compound & symmetry & theory & electronic dielectric constant & lattice contribution to the static dielectric constant & refr. index & birefringence magnitude & below-gap reflectance & optical polarizability [Å³ per formula unit] \\
\hline
Sr3AsP & P21/c & r2SCAN and r2SCAN+rVV10 & 7.43 & 8.35 & 2.73 & 0.028 & 0.215 & 25.6 \\